diamond cubic Si (Fd-3m), C on Si's site next to a vacancy of Si, charge -1, spin 1/2, about Cs symmetry, nucleus: Si with 4 Si at 2.35 to 2.36 Å, 5.88 Å from the atom with the most spin | DD-PBE0 on HSE06 geometries (remark: the isotropic part lacks core polarization) | isotropic hyperfine constant a(²⁹Si): -13.3 MHz | anisotropic ²⁹Si hyperfine constant b (A∥ = a + 2b): -1.94 MHz